Simulation summary

BaAl2Si2 (I4/mmm) by r2SCAN + SOC (remark: The undoped crystal's own electrons and holes change the coefficient by 10 μV/K or more up to 10²¹ per cm³ at 300 K, up to 10²¹ at 600 K and up to 10²¹ at 900 K, and the second set's often at heavier doping and lower temperature too. Those values hang on the overlap, and on giving electrons and holes the same relaxation time. r2SCAN can close a real gap. HSE06 gives these bands no gap) → intrinsic electron or hole concentration at room temperature 1.1e+21 per cm³, intrinsic electron or hole concentration at 600 K 1.1e+21 per cm³, intrinsic electron or hole concentration at 900 K 1.1e+21 per cm³
GeIrSc (Pnma, #62) by r2SCAN + SOC (remark: The undoped crystal's own electrons and holes change the coefficient by 10 μV/K or more up to 10²¹ per cm³ at 300 K, up to 10²¹ at 600 K and up to 10²¹ at 900 K, and the second set's often at heavier doping and lower temperature too. Those values, of which some even have their sign reversed, hang on the overlap, and on giving electrons and holes the same relaxation time. HSE06 gives these bands no gap) → intrinsic electron or hole concentration at room temperature 7.7e+20 per cm³, intrinsic electron or hole concentration at 600 K 8.7e+20 per cm³, intrinsic electron or hole concentration at 900 K 1e+21 per cm³
GeIn₂N₄Zn (I-42m, #121) by r2SCAN + SOC (remark: The undoped crystal's own electrons and holes change the coefficient by 10 μV/K or more up to 10¹⁹ per cm³ at 900 K, and the second set's often at heavier doping and lower temperature too. Those values hang on the gap, and on giving electrons and holes the same relaxation time. r2SCAN usually makes a gap too narrow. HSE06 gives these bands a gap of 1.54 eV) → intrinsic electron or hole concentration at 600 K 1.6e+16 per cm³, intrinsic electron or hole concentration at 900 K 4.2e+17 per cm³
Ba₃Bi₂CaO₉ (P-3m1, #164) by HSE06 + SOC → intrinsic electron or hole concentration at 900 K 3e+16 per cm³
stannite Cu₂MgSe₄Sn by r2SCAN + SOC (remark: The undoped crystal's own electrons and holes change the coefficient by 10 μV/K or more up to 10¹⁸ per cm³ at 300 K, up to 10¹⁹ at 600 K and up to 10²⁰ at 900 K, and the second set's often at heavier doping and lower temperature too. Those values, of which some even have their sign reversed, hang on the gap, and on giving electrons and holes the same relaxation time. r2SCAN usually makes a gap too narrow. HSE06 gives these bands a gap of 0.91 eV) → intrinsic electron or hole concentration at room temperature 9e+16 per cm³, intrinsic electron or hole concentration at 600 K 2.1e+18 per cm³, intrinsic electron or hole concentration at 900 K 9.4e+18 per cm³
Ag2CdO4 (I41/amd) by r2SCAN + SOC (remark: The undoped crystal's own electrons and holes change the coefficient by 10 μV/K or more up to 10¹⁸ per cm³ at 600 K and up to 10²⁰ at 900 K, and the second set's often at heavier doping and lower temperature too. Those values, of which some even have their sign reversed, hang on the gap, and on giving electrons and holes the same relaxation time. r2SCAN usually makes a gap too narrow. HSE06 gives these bands a gap of 1.99 eV) → intrinsic electron or hole concentration at 600 K 2.9e+17 per cm³, intrinsic electron or hole concentration at 900 K 7.1e+18 per cm³
BaCuS₂SeY (Cmcm, #63) by r2SCAN + SOC → intrinsic electron or hole concentration at 900 K 2.8e+16 per cm³
BiGaSe₃ (Ama2, #40) by HSE06 + SOC → intrinsic electron or hole concentration at 900 K 1.3e+16 per cm³
Zr2N2S (P-3m1) by HSE06 + SOC → intrinsic electron or hole concentration at 900 K 6.5e+15 per cm³
AuScSnTe₃ (P2₁/m, #11) by r2SCAN + SOC (remark: The undoped crystal's own electrons and holes change the coefficient by 10 μV/K or more up to 10¹⁹ per cm³ at 600 K and up to 10²⁰ at 900 K, and the second set's often at heavier doping and lower temperature too. Those values hang on the gap, and on giving electrons and holes the same relaxation time. r2SCAN usually makes a gap too narrow. HSE06 gives these bands a gap of 0.54 eV) → intrinsic electron or hole concentration at room temperature 8.6e+16 per cm³, intrinsic electron or hole concentration at 600 K 5e+18 per cm³, intrinsic electron or hole concentration at 900 K 2.8e+19 per cm³
quaternary Heusler AlCoFeTi by r2SCAN + SOC (remark: The undoped crystal's own electrons and holes change the coefficient by 10 μV/K or more up to 10¹⁹ per cm³ at 600 K and up to 10²⁰ at 900 K, and the second set's often at heavier doping and lower temperature too. Those values hang on the gap, and on giving electrons and holes the same relaxation time. HSE06 gives these bands a gap of 1.43 eV) → intrinsic electron or hole concentration at room temperature 2.9e+16 per cm³, intrinsic electron or hole concentration at 600 K 5.4e+18 per cm³, intrinsic electron or hole concentration at 900 K 4.2e+19 per cm³
BeHg₃S₄ (I-42m, #121) by HSE06 + SOC → intrinsic electron or hole concentration at 900 K 7.5e+15 per cm³
Bi3Te2S (P-3m1) by HSE06 + SOC → intrinsic electron or hole concentration at room temperature 2e+19 per cm³, intrinsic electron or hole concentration at 600 K 8e+19 per cm³, intrinsic electron or hole concentration at 900 K 1.5e+20 per cm³
AgAuTe (C2/m, #12) by HSE06 + SOC → intrinsic electron or hole concentration at room temperature 3.7e+20 per cm³, intrinsic electron or hole concentration at 600 K 3.9e+20 per cm³, intrinsic electron or hole concentration at 900 K 4.2e+20 per cm³
Cd₅S₄Te (I-4m2, #119) by r2SCAN + SOC (remark: The undoped crystal's own electrons and holes change the coefficient by 10 μV/K or more up to 10¹⁸ per cm³ at 900 K, and the second set's often at heavier doping and lower temperature too. Those values hang on the gap, and on giving electrons and holes the same relaxation time. r2SCAN usually makes a gap too narrow. HSE06 gives these bands a gap of 1.21 eV) → intrinsic electron or hole concentration at 600 K 8.8e+15 per cm³, intrinsic electron or hole concentration at 900 K 2.5e+17 per cm³
Cu₂La₂O₂SeTe (P4mm, #99) by r2SCAN + SOC → intrinsic electron or hole concentration at 900 K 8.7e+15 per cm³
AsCuNa₂ (Cmcm, #63) by HSE06 + SOC → intrinsic electron or hole concentration at 600 K 1.8e+14 per cm³, intrinsic electron or hole concentration at 900 K 2.5e+16 per cm³
Ag₂BaS₃SnTe (P1, #1) by HSE06 + SOC → intrinsic electron or hole concentration at 600 K 5.7e+13 per cm³, intrinsic electron or hole concentration at 900 K 1e+16 per cm³
Ca2Ge (Pnma) by r2SCAN + SOC (remark: The undoped crystal's own electrons and holes change the coefficient by 10 μV/K or more up to 10¹⁸ per cm³ at 600 K and up to 10¹⁹ at 900 K, and the second set's often at heavier doping and lower temperature too. Those values, of which some even have their sign reversed, hang on the gap, and on giving electrons and holes the same relaxation time. r2SCAN usually makes a gap too narrow. HSE06 gives these bands a gap of 0.74 eV) → intrinsic electron or hole concentration at room temperature 1e+14 per cm³, intrinsic electron or hole concentration at 600 K 1.1e+17 per cm³, intrinsic electron or hole concentration at 900 K 1.9e+18 per cm³
antiperovskite InNNi₃ by r2SCAN + SOC (remark: The undoped crystal's own electrons and holes change the coefficient by 10 μV/K or more up to 10²¹ per cm³ at 300 K, up to 10²¹ at 600 K and up to 10²¹ at 900 K, and the second set's often at heavier doping and lower temperature too. Those values hang on the overlap, and on giving electrons and holes the same relaxation time. r2SCAN can close a real gap. HSE06 gives these bands no gap) → intrinsic electron or hole concentration at room temperature 2e+21 per cm³, intrinsic electron or hole concentration at 600 K 2.1e+21 per cm³, intrinsic electron or hole concentration at 900 K 2.4e+21 per cm³
La₂Li₂Si₃ (Cmcm, #63) by r2SCAN + SOC (remark: The undoped crystal's own electrons and holes change the coefficient by 10 μV/K or more up to 10²⁰ per cm³ at 300 K, up to 10²¹ at 600 K and up to 10²¹ at 900 K, and the second set's often at heavier doping and lower temperature too. Those values, of which some even have their sign reversed, hang on the overlap, and on giving electrons and holes the same relaxation time. r2SCAN can close a real gap. HSE06 gives these bands no gap) → intrinsic electron or hole concentration at room temperature 1.7e+20 per cm³, intrinsic electron or hole concentration at 600 K 2.8e+20 per cm³, intrinsic electron or hole concentration at 900 K 4.3e+20 per cm³
Ag2CdSnTe2Se2 (Fmm2) by r2SCAN + SOC (remark: The undoped crystal's own electrons and holes change the coefficient by 10 μV/K or more up to 10¹⁹ per cm³ at 300 K, up to 10²⁰ at 600 K and up to 10²⁰ at 900 K, and the second set's often at heavier doping and lower temperature too. Those values, of which some even have their sign reversed, hang on the gap, and on giving electrons and holes the same relaxation time. r2SCAN usually makes a gap too narrow. HSE06 gives these bands a gap of 0.35 eV) → intrinsic electron or hole concentration at room temperature 1.1e+18 per cm³, intrinsic electron or hole concentration at 600 K 5.9e+18 per cm³, intrinsic electron or hole concentration at 900 K 1.9e+19 per cm³
Au₇IP₁₀ (P-31m, #162) by HSE06 + SOC → intrinsic electron or hole concentration at 600 K 2.8e+16 per cm³, intrinsic electron or hole concentration at 900 K 7.2e+17 per cm³
ThRhSb (F-43m) by r2SCAN + SOC (remark: The undoped crystal's own electrons and holes change the coefficient by 10 μV/K or more up to 10¹⁹ per cm³ at 900 K, and the second set's often at heavier doping and lower temperature too. Those values hang on the gap, and on giving electrons and holes the same relaxation time. HSE06 gives these bands a gap of 1.15 eV) → intrinsic electron or hole concentration at 600 K 2.7e+16 per cm³, intrinsic electron or hole concentration at 900 K 1.3e+18 per cm³
AgCdInS3 (Cm) by r2SCAN + SOC (remark: The undoped crystal's own electrons and holes change the coefficient by 10 μV/K or more up to 10¹⁸ per cm³ at 600 K and up to 10¹⁹ at 900 K, and the second set's often at heavier doping and lower temperature too. Those values, of which some even have their sign reversed, hang on the gap, and on giving electrons and holes the same relaxation time. r2SCAN usually makes a gap too narrow. HSE06 gives these bands a gap of 1.25 eV) → intrinsic electron or hole concentration at 600 K 9.3e+16 per cm³, intrinsic electron or hole concentration at 900 K 1.2e+18 per cm³
AuTe₂Y (Amm2, #38) by r2SCAN + SOC (remark: The undoped crystal's own electrons and holes change the coefficient by 10 μV/K or more up to 10²¹ per cm³ at 300 K, up to 10²¹ at 600 K and up to 10²¹ at 900 K, and the second set's often at heavier doping and lower temperature too. Those values, of which some even have their sign reversed, hang on the overlap, and on giving electrons and holes the same relaxation time. r2SCAN can close a real gap. HSE06 gives these bands no gap) → intrinsic electron or hole concentration at room temperature 3.4e+21 per cm³, intrinsic electron or hole concentration at 600 K 3.4e+21 per cm³, intrinsic electron or hole concentration at 900 K 3.4e+21 per cm³
AsPSnZn (R3m, #160) by r2SCAN + SOC (remark: The undoped crystal's own electrons and holes change the coefficient by 10 μV/K or more up to 10¹⁹ per cm³ at 600 K and up to 10¹⁹ at 900 K, and the second set's often at heavier doping and lower temperature too. Those values, of which some even have their sign reversed, hang on the gap, and on giving electrons and holes the same relaxation time. r2SCAN usually makes a gap too narrow. HSE06 gives these bands a gap of 0.57 eV) → intrinsic electron or hole concentration at room temperature 3.2e+16 per cm³, intrinsic electron or hole concentration at 600 K 1.1e+18 per cm³, intrinsic electron or hole concentration at 900 K 6.5e+18 per cm³
As₄Cd₂GeSn (I-4, #82) by HSE06 + SOC → intrinsic electron or hole concentration at room temperature 4.5e+14 per cm³, intrinsic electron or hole concentration at 600 K 8e+16 per cm³, intrinsic electron or hole concentration at 900 K 6.4e+17 per cm³
MoSe₆Te₂W₃ (P-6m2, #187) by r2SCAN + SOC (remark: The undoped crystal's own electrons and holes change the coefficient by 10 μV/K or more up to 10¹⁸ per cm³ at 600 K and up to 10¹⁹ at 900 K, and the second set's often at heavier doping and lower temperature too. Those values, of which some even have their sign reversed, hang on the gap, and on giving electrons and holes the same relaxation time. r2SCAN usually makes a gap too narrow. HSE06 gives these bands a gap of 1.08 eV) → intrinsic electron or hole concentration at 600 K 9.7e+16 per cm³, intrinsic electron or hole concentration at 900 K 2.5e+18 per cm³
beta′-Mg₉Si₅ by r2SCAN + SOC (remark: The undoped crystal's own electrons and holes change the coefficient by 10 μV/K or more up to 10¹⁹ per cm³ at 300 K, up to 10¹⁹ at 600 K and up to 10²⁰ at 900 K, and the second set's often at heavier doping and lower temperature too. Those values, of which some even have their sign reversed, hang on the gap, and on giving electrons and holes the same relaxation time. r2SCAN usually makes a gap too narrow. HSE06 gives these bands a gap of 0.17 eV) → intrinsic electron or hole concentration at room temperature 2.5e+18 per cm³, intrinsic electron or hole concentration at 600 K 1.5e+19 per cm³, intrinsic electron or hole concentration at 900 K 4.2e+19 per cm³
CaN₂Ti (Pmmn, #59) by HSE06 + SOC → intrinsic electron or hole concentration at 900 K 7.3e+14 per cm³
IrLiSn₄ (I4/mcm, #140) by r2SCAN + SOC (remark: The undoped crystal's own electrons and holes change the coefficient by 10 μV/K or more up to 10²¹ per cm³ at 300 K, up to 10²¹ at 600 K and up to 10²¹ at 900 K, and the second set's often at heavier doping and lower temperature too. Those values, of which some even have their sign reversed, hang on the overlap, and on giving electrons and holes the same relaxation time. HSE06 gives these bands no gap) → intrinsic electron or hole concentration at room temperature 3.9e+20 per cm³, intrinsic electron or hole concentration at 600 K 4.9e+20 per cm³, intrinsic electron or hole concentration at 900 K 6.2e+20 per cm³